a shorted capacitor of polar (Pca21) Hf0.5Zr0.5O2 (111) between Ir(111) electrodes, 6 cation planes thick, ordered alloy, fcc Ir strained to fit the film, abrupt single-domain model, polarization counted from cubic fluorite, with 1/2 N added for each outermost cation at its top interface, polarized away from the top interface, at the interface that the polarization points toward; r2SCAN+rVV10 (remark: not checked against measurements); interface distance d from the film's terminal cations to the electrode's first atomic layer: 2.80 Å; out-of-plane buckling of the electrode's atomic layer adjacent to the film: 0.19 Å; areal Bader charge density of the nearer half of the electrode: -1.08 e/nm²; ⟨q_Bader⟩ of the film's outermost O atoms: -1.24 e; maximum protrusion of film oxygen beyond the film's outermost cations: 0.80 Å
zinc telluride, interstitial platinum (Pt_i); r2SCAN+rVV10 with HSE06 band edges (remark: a lower state may be missing); zero-phonon transition energy for electron capture by the q = +1 defect: 2.00 eV; d_FC (electron capture, initial charge state +1): 0.11 eV; emission bandwidth at room temperature for electron capture by a center of charge +1: 0.18 eV
monoclinic HfO2 [P21/c], N on O's site next to Ta on Hf's site, on the O site with 4 Hf neighbours at a mean 2.20 Å, net spin 1 μB at charge -1 and 2 μB at charge -2; DFT-r2SCAN (remark: the pair isn't bound at some charges; one charge would lose its carrier to a band; such energies were too low in their lab check); vertical photoionisation energy for electron release from charge state -2: 0.58 eV
pristine aluminum (111) substrate, surface Al atom (bonded to 2 Al, and to 3 F and Cl of the adsorbate; 1.9 Å above the adsorbate-free surface's top heavy atom) beside reacted ClF3 (split into Cl (on Al) and 3 × F (on Al)), surface coverage 0.91 nm⁻²; PBEsol ΔSCF on r2SCAN+rVV10 geometries (remark: its lab check passed, but had no case like this; other products may be lower); Al 2p3/2 binding energy (referenced to the Fermi level, calibrated to one measured line): 74.33 eV; Al 2p3/2 relative binding energy (substrate line set to zero): 1.69 eV
a free-standing (110) film of 4 cation layers cut from α-PbO2-type (Pbcn) GeO2, indexed on a 4.3 × 5.3 × 4.8 Å cell, with 2 H2O taken up on each face per 33 Å² cell; LDA on r2SCAN+rVV10 geometries (remark: the same calculation in r2SCAN+rVV10 missed its lab check); surface energy γ (mean of both faces, relative to the crystal and free H2O at 0 K): -0.74 J/m2; mean H2O uptake energy per molecule, relative to the adsorbate-free film (negative if downhill): -2.316 eV
net process consuming one MoCl5(g) and 5/6 Al(CH3)3(g) and releasing 5/6 AlCl3(g) and 5/2 CH3Cl(g) per atom of solid Mo deposited; r2SCAN+rVV10//rev-vdW-DF2 (remark: this method missed its lab check, putting depositions too far uphill); ΔE_el for the reaction: -1.29 eV; Gibbs free energy change at 200 °C for gaseous reactants and products each at 1 bar: -1.96 eV; Gibbs free energy change at 300 °C for gaseous reactants and products each at 1 bar: -2.10 eV; Gibbs free energy change at 400 °C for gaseous reactants and products each at 1 bar: -2.24 eV
amorphous ternary oxide containing indium and zinc in a mole ratio of 1 to 1, O atom (neighbours Zn at 2.03 Å (which has 4 O), In at 2.12 Å (6 O), In at 2.12 Å (5 O), In at 2.54 Å (5 O)), sample 5, generated by quenching, no defect introduced, smeared by 1 eV, energy axis anchored to the peak position measured for ZnO; r2SCAN with half a core hole (remark: such values missed their lab check; a learned potential made the glass); leading-edge position of the O K-edge XAS at σ_abs = 0.25 Mb: 531.12 eV; center of gravity of the O K-edge absorption from 528 to 548 eV: 538.53 eV; energy position of peak 1 of 3 in the O K-edge X-ray absorption near-edge structure: 533.5 eV; O K-edge photoabsorption peak location (no. 2 of 3): 538.5 eV; O K-edge XAS peak energy E_peak (3rd of 3): 541.9 eV
ligand-transfer intermediate in the gas-phase reaction PtH3F3 + SiH4 → PtH4F2 + SiH3F, triplet, whose only reacting bonds are the old Pt-F and the new Si-F; r2SCAN-D4//ωB97X-D3(BJ) (remark: not checked against measurements; a species has a lower, rearranged form; strong spin-orbit coupling is left out); 298 K enthalpy referenced to the isolated reactants: -147.9 kJ/mol